Crystal & Case & Functional & Remark & Result \\
\hline
the aqueous equilibrium [Te(C3H2O4)(OH)5]⁻ + C3H4O4 ⇌ [TeO(C3H3O4)2(OH)3]⁻ + H2O & ligand, in any protonation state: malonate & ωB97M-V/C-PCM//B3LYP-D4 with no outer waters & not checked against measurements, and ωB97M-V/SMD's mean absolute error on binding constants is 9.3 log units & log K at 25 °C -6.1 \\
gas-phase abstraction Si(CH3)3(N(CH3)2) + F → Si(CH2)(CH3)2(N(CH3)2) + HF & - & ωB97X-D3(BJ) & - & F-H distance (new bond, second product) 0.93 Å; F-H Mayer BO (bond formed, product 2) 0.97; F Hirshfeld charge (product 2) -0.22 e \\
amorphous 1:4:1 indium-gallium-zinc oxide & O atom (bonded to 1 In, 1 Ga and 1 Zn; 3.48 Å from the defect) at an O vacancy (charge 0; the missing O was bonded to 1 In, 1 Ga and 1 Zn; nearest metals In at 2.3 Å, Zn at 2.3 Å, Ga at 2.6 Å, Ga at 2.6 Å and Zn at 3.2 Å) & r²SCAN & such values missed their lab check; a learned potential made the glass; it may ionize in a larger cell; includes a lasting rearrangement of the glass & ¹⁷O quadrupolar coupling constant C_Q 4.25 MHz; electric field gradient asymmetry parameter 0.63 \\
gaseous OsF2 & name: osmium difluoride & binary-encounter-Bethe (BEB) theory on G0W0 levels//ωB97X-D3(BJ) & not checked against measurements & total ionisation cross section σ$_{ion}$ for 10 eV electrons 0.0391 Å²; total ionisation cross section σ$_{ion}$ for 12 eV electrons 0.324 Å²; total ionisation cross section σ$_{ion}$ for 15 eV electrons 1.05 Å²; total ionisation cross section σ$_{ion}$ for 20 eV electrons 2.76 Å²; total ionisation cross section σ$_{ion}$ for 30 eV electrons 5.19 Å²; total ionisation cross section σ$_{ion}$ for 50 eV electrons 7.34 Å² \\
free-standing wurtzite (P6_3mc) GaN(0001) slab with 7 cation layers & 2×2 slab, 3 OH⁻ on the positive face and 3 H⁺ on the negative face, 1 Al on the Ga sublattice per 35 Å² cell, in the outermost cation layer next to the H⁺-covered face & PBEsol on r2SCAN+rVV10 geometries & not checked against measurements & solution energy (taking up wurtzite AlN and giving off wurtzite GaN) 0.050 eV per Al \\
single tungsten adatom on Cu(100) whose surface layer is a quarter Zn & - & PBEsol & not checked against measurements; the adatom is metastable, as it's lower once it enters or rearranges the surface; functionals disagree on its spin; the added element's arrangement is assumed & lowest hopping diffusion barrier 0.954 eV; surface exchange barrier 0.404 eV \\
reaction Ni(iPr-dad)2(g) → Ni(s) + 8 C(s) + 2 N2(g) + 8 CH4(g) & iPr-dad: 1,4-diisopropyl-1,4-diazabutadiene & optB88-vdW//rev-vdW-DF2 & this method missed its lab check, putting depositions too far uphill & electronic energy change of the reaction, ΔE -4.61 eV; Gibbs free energy of reaction at 200 °C and 1 bar partial pressure of each gas -11.37 eV; Gibbs free energy of reaction at 300 °C and 1 bar partial pressure of each gas -12.62 eV; Gibbs free energy of reaction at 400 °C and 1 bar partial pressure of each gas -13.84 eV \\
(110)-oriented silicon in which every top surface atom carries one H atom & etch step (*Si)(*SiH)2Si• + SF4(g) → (*Si)(*SiH)2SiF + SF3(g) (the dangling bond taking F from SF4), periodic slab with a lateral area of 1.25 nm² & RPBE//r2SCAN+rVV10 & r2SCAN+rVV10 missed its lab check on barriers; semilocal DFT tends to lower or remove radicals' barriers & activation barrier relative to the adsorbed reactants 0.31 eV; ΔE$_{TS}$ vs. isolated reactants 0.55 eV; reverse activation barrier with respect to the adsorbed final state 2.21 eV; overall activation energy (maximum energy rise from any state to any later state, desorption included) 0.55 eV \\